{"formula": "InLaZn2", "sg": "Pmma, orthorhombic", "xc": "HSE06", "calculated E_g [eV]": 0.00}
{"formula": "BiPb3Ru2", "sg": "C2/m, monoclinic", "xc": "r2SCAN", "density of states within about 0.4 eV of the Fermi energy [states/eV per atom]": 0.563, "modulus of rigidity (Hill average) [GPa]": 34.69, "VRH-averaged elastic modulus E [GPa]": 82.71, "Poisson's ratio (Hill)": 0.192, "polycrystalline longitudinal sound velocity [km s⁻¹]": 2.852, "transverse sound velocity v_t of the polycrystalline aggregate [km s⁻¹]": 1.761}
{"formula": "TaNi4P2", "sg": "P42/mnm", "xc": "r2SCAN", "calculated E_g [eV]": 0.00}
{"formula": "AlN2Zr4", "sg": "Cmcm, orthorhombic", "xc": "PBEsol", "density of states within about 0.4 eV of the Fermi energy [states/eV per atom]": 0.412, "modulus of rigidity (Hill average) [GPa]": 98.47, "VRH-averaged elastic modulus E [GPa]": 247.7, "Poisson's ratio (Hill)": 0.258}
{"formula": "Lu2O7Zr2", "sg": "C2/m, monoclinic", "xc": "HSE06", "calculated E_g [eV]": 5.84}
{"formula": "W2MoAl", "sg": "P42/mmc", "case": "Zn substituting for Al, 1 in 8", "xc": "r²SCAN+SOC", "remark": "doubtful: it includes the strain energy of another functional's geometry", "substitution energy [eV]": 0.98}
{"formula": "GeMn6V5", "sg": "Cmmm, orthorhombic", "xc": "PET-OMat-S (machine-learned potential)", "ΔH_f [eV/atom]": -0.31}
{"formula": "AuAg5Zn6", "sg": "Cmmm", "case": "Ga substituting for Zn (next to 6 Ag and 2 Au), 1 in 18", "xc": "HSEsol", "density of states within about 0.4 eV of the Fermi energy [states/eV per atom]": 0.208}
{"formula": "La3PdZn", "sg": "C2/m, monoclinic", "xc": "PBEsol", "compression modulus [GPa]": 54}
{"formula": "AuBaMg2Si", "sg": "I4mm, tetragonal", "xc": "r2SCAN", "lattice parameter a [Å]": 4.575, "c-axis length [Å]": 11.71}
{"formula": "Al5CuIr4", "sg": "P4/mmm, tetragonal", "xc": "r2SCAN", "average volume per atom [A^3/atom]": 13.3}
{"formula": "B3CHf4", "sg": "Pm-3m, cubic", "xc": "PBEsol", "average volume per atom [A^3/atom]": 13.3}
{"formula": "PdPt8", "case": "film with its surfaces parallel to the (110) planes, thickness ≈ 12 Å, indexed as {100} in the underlying cubic cell", "xc": "HSE06", "electron work function [eV]": 5.80}
{"formula": "TaPd3", "sg": "P21/m", "xc": "PBEsol", "Θ_D (elastic) [K]": 348.2}
{"formula": "Fe5Ge3", "sg": "Im-3m, cubic", "xc": "WC", "density of states within about 0.4 eV of the Fermi energy [states/eV per atom]": 0.753, "spin polarisation near the Fermi level [%]": 27.44, "highest spin magnetic moment among all atomic sites [Bohr magnetons]": 2.482, "experiment": "Fe5Ge3 (B8_2, P63/mmc): ordered moment 1.9 μB (for Fe, 0 K, 2d site)"}
{"formula": "(100) Cd3Se2Te3Zn2 surface", "sg": "Imm2, orthorhombic", "case": "8.7 Å thin film", "xc": "HSE06", "calculated E_g [eV]": 2.11}
{"formula": "Ga4SnSb2Te", "sg": "I-42m", "case": "I substituting for Te, 1 in 4", "xc": "LDA", "remark": "doubtful: it includes the strain energy of another functional's geometry", "substitution energy [eV]": 0.47}
{"formula": "BaSrZnP2", "sg": "Cmc21", "case": "(100) surface, 8.5 Å film", "xc": "sX-LDA", "conduction band minimum below the vacuum level [eV]": 2.63}
{"formula": "(100) Ag8Ge surface", "sg": "I4/mmm, tetragonal", "case": "4.3 Å thin film", "xc": "LDA", "electron work function [eV]": 4.64}
{"formula": "Co4Fe4Ni4PdPt3", "sg": "C2/m, monoclinic", "xc": "PBEsol", "average volume per atom [A^3/atom]": 12.0}
{"formula": "(11-20) Cu2Nb surface", "sg": "P6/mmm, hexagonal", "case": "8.5 Å thin film", "xc": "PBEsol", "electron work function [eV]": 4.86}
{"formula": "Ba3Hf2MoO9", "sg": "P-3m1, trigonal", "case": "neutral vacant Ba site (site 2 of 2), vs. pure elements, 30 atoms/cell", "xc": "r2SCAN", "formation energy E_f [eV]": 4.85}
{"formula": "Fe2MnNi5Pt2", "sg": "C2/m, monoclinic", "case": "neutral vacant Pt site, 30-atom simulation cell", "xc": "HSEsol", "density of states within about 0.4 eV of the Fermi energy [states/eV per atom]": 0.299, "spin polarisation near the Fermi level [%]": -34.88, "total magnetic moment per cell [Bohr magnetons]": 45.58, "highest spin magnetic moment among all atomic sites [Bohr magnetons]": 3.942}
{"formula": "(010) Ag5Cu4 surface", "sg": "Fmm2, orthorhombic", "case": "11.8 Å thin film", "xc": "HSE06", "remark": "doubtful: it includes the strain energy of another functional's geometry", "surface formation energy [J m-2]": 0.92}
{"formula": "(11-20) GaLaPt2 surface", "sg": "P63/mmc, hexagonal", "case": "10.9 Å thin film", "xc": "vdW-DF-C09", "electron work function [eV]": 3.45}
{"formula": "D019 Ir3Mo", "case": "Lu-on-Mo substitution, sublattice concentration 1/6", "xc": "HSE06", "density of states within about 0.4 eV of the Fermi energy [states/eV per atom]": 0.413}
{"formula": "AlAs3Ga4InN3", "sg": "P3, trigonal", "xc": "r2SCAN", "density of states within about 0.4 eV of the Fermi energy [states/eV per atom]": 0.116, "mixing enthalpy with respect to P31m Ga5AlN3As3 and P31m In5AlN3As3 [meV atom⁻¹]": -81.11}
{"formula": "Cl2FrK", "sg": "R-3m, rhombohedral", "case": "neutral K interstitial, vs. pure elements, 28 atoms/cell", "xc": "HSE06", "remark": "doubtful: it includes the strain energy of another functional's geometry", "formation energy E_f [eV]": 2.16}
{"formula": "(100) Cu2MoTi5 surface", "sg": "I4/mmm, tetragonal", "case": "11.1 Å thin film", "xc": "PBEsol", "electron work function [eV]": 4.28}
{"formula": "Al3Ca2Cu7", "sg": "P2/m, monoclinic", "case": "neutral Al antisite on the Cu site (site 1 of 5), 24-atom simulation cell", "xc": "r2SCAN", "density of states within about 0.4 eV of the Fermi energy [states/eV per atom]": 0.405}
{"formula": "scheelite-type BiF4Li", "xc": "HSE06", "calculated largest E_g near the Fermi energy [eV]": 6.256, "calculated ε(lowest unoccupied) − ε(highest occupied) [eV]": 6.256}
{"formula": "(11-20) AlAsInSb surface", "sg": "P3m1, trigonal", "case": "4.3 Å thin film", "xc": "HSE06", "mean nearest-neighbour (NN) spacing [Å]": 2.537, "z_max − z_min of the slab's atomic positions [Å]": 3.159, "minimum interatomic distance [Å]": 2.408}